AgAuGa2S4 (silver gold gallium sulfide) (P222_1); TASK; m_e*: 0.19 mₑ
Cu3AsS4 (Amm2); DFT (LDA) (remark: doubtful: it includes the strain energy of another functional's geometry); ΔE vs. I-42m order: 74.02 meV per atom
In2O3 (indium oxide) (C2/m), under biaxial strain of +1.5% in the (001) plane; DFT-PBEsol; hole effective mass m_h* harmonically averaged over directions: 1.444 mₑ; strain energy: 3.864 meV per atom; mean in-plane stress (negative in compression): 2.929 GPa
GaHf4C2Te (P-6m2); PET-OMat-S (machine-learned potential); G_Hill: 89.55 GPa; Hill-averaged Young's modulus: 219.9 GPa; elastic stiffness constant C11: 251.9 GPa; elastic stiffness constant C12: 71.67 GPa; elastic stiffness constant C13: 84.37 GPa; elastic stiffness constant C33: 227.5 GPa